First-principles data

crystal & symmetry & case & theory & DOS near EF (about ±0.2 eV) [states/eV per atom] & elastic strain energy [meV/atom] & average in-plane stress (tensile positive) [GPa] \\
\hline
LiC6 & P6/mmm, no. 191 & +3% biaxial strain in the (0001) plane, other dimensions held & DFT (PBEsol) & 0.163 & 44.97 & 28.75 \\